DFT results

## AgHg₂AlS₄ (silver mercury aluminum sulfide) (I4̄2m, No. 121), Ag/Hg site exchange, charge: 0
DFT-r2SCAN results
defect formation energy E_form of a closely spaced antisite pair: 0.23 eV

## Mg₂Rh₅ZnB₂ (magnesium rhodium zinc boride) (P4/mbm, No. 127), Mg/Zn site exchange, charge: 0
DFT-r2SCAN results
defect formation energy E_form of a closely spaced antisite pair: 1.07 eV

## MgB₄ (magnesium boride) (Pnma, No. 62), B/Mg site exchange, charge: 0
DFT-r2SCAN results
remark: ends as another defect, in which an exchanged atom lies far from the site that it was given
defect formation energy E_form of a closely spaced antisite pair: 7.02 eV

## Cr-Rh compound CrRh₃ (Pm3̄m, No. 221), Cr/Rh site exchange, charge: 0
DFT-r2SCAN results
defect formation energy E_form of a closely spaced antisite pair: 0.75 eV

## Sr3Sn5S12 (Ia-3d), Sn and Sr on each other's sites, charge: 0
r2SCAN+rVV10 results
defect formation energy E_form of a closely spaced antisite pair: 0.53 eV

## 10H-ZnS, S/Zn site exchange, charge: 0
DFT-r2SCAN results
defect formation energy E_form of a closely spaced antisite pair: 7.51 eV

## Cu₃Mo₂O₉ (copper molybdenum oxide) (P1̄, No. 2), Cu/Mo site exchange, charge: 0
DFT-r2SCAN results
remark: ends as another defect, in which an exchanged atom lies far from the site that it was given
defect formation energy E_form of a closely spaced antisite pair: 4.19 eV

## Ag₂Ta₄O₁₁ (silver tantalum oxide) (R3̄c, No. 167), Ag/Ta site exchange, charge: 0
DFT-r2SCAN results
defect formation energy E_form of a closely spaced antisite pair: 3.39 eV

## MgS2O7 (P-1), O and S on each other's sites, charge: 0
DFT-r2SCAN results
remark: ends as another defect, in which an exchanged atom lies far from the site that it was given
defect formation energy E_form of a closely spaced antisite pair: 9.00 eV

## ilmenite-type MgGeO₃ (R3̄, No. 148), Ge/Mg site exchange, charge: 0
DFT-r2SCAN results
defect formation energy E_form of a closely spaced antisite pair: 1.94 eV

## HfTi₇N₈ (hafnium titanium nitride) (Fm3̄m, No. 225), Hf/Ti site exchange, charge: 0
DFT-r2SCAN results
defect formation energy E_form of a closely spaced antisite pair: -0.12 eV

## BGO (Bi₄Ge₃O₁₂), Bi/Ge site exchange, charge: 0
DFT-r2SCAN results
defect formation energy E_form of a closely spaced antisite pair: 2.60 eV

## sodalite-type Ca₄Al₆O₁₂Te, Al/Ca site exchange, charge: 0
DFT-r2SCAN results
defect formation energy E_form of a closely spaced antisite pair: 3.58 eV

## ZrSnF6 (P2/c), Sn and Zr on each other's sites, charge: 0
r2SCAN+rVV10 results
defect formation energy E_form of a closely spaced antisite pair: 2.24 eV

## CdAl₄P₄Se (R3m, No. 160), Al/Cd site exchange, charge: 0
DFT-r2SCAN results
defect formation energy E_form of a closely spaced antisite pair: 0.14 eV

## Al₈C₃N₄ (R3̄m, No. 166), C/N site exchange, charge: 0
DFT-r2SCAN results
defect formation energy E_form of a closely spaced antisite pair: -1.80 eV

## MoNiP (molybdenum nickel phosphide) (P6̄2m, No. 189), Mo/Ni site exchange, charge: 0
DFT-r2SCAN results
defect formation energy E_form of a closely spaced antisite pair: 1.39 eV

## SrAg2F8 (I422), Ag and Sr on each other's sites, charge: 0
DFT-r2SCAN results
defect formation energy E_form of a closely spaced antisite pair: 2.97 eV

## ZnAlAsSe (R3m, No. 160), Al/Zn site exchange, charge: 0
DFT-r2SCAN results
defect formation energy E_form of a closely spaced antisite pair: 0.51 eV

## Zn₂SeS (P4̄m2, No. 115), S/Se site exchange, charge: 0
DFT-r2SCAN results
defect formation energy E_form of a closely spaced antisite pair: -0.03 eV

## ScFe₄P₂ (scandium iron phosphide) (P4₂/mnm, No. 136), Fe/Sc site exchange, charge: 0
DFT-r2SCAN results
defect formation energy E_form of a closely spaced antisite pair: 3.37 eV

## Ba-Rh-Au compound Ba₈Rh₂Au₃ (C2/m, No. 12), Au/Rh site exchange, charge: 0
DFT-r2SCAN results
defect formation energy E_form of a closely spaced antisite pair: -0.18 eV

## Zr-Ni-Sn compound ZrNi₄Sn (F4̄3m, No. 216), Ni/Sn site exchange, charge: 0
DFT-r2SCAN results
defect formation energy E_form of a closely spaced antisite pair: 0.84 eV

## α-TmAlB₄, Al/B site exchange, charge: 0
DFT-r2SCAN results
defect formation energy E_form of a closely spaced antisite pair: 3.71 eV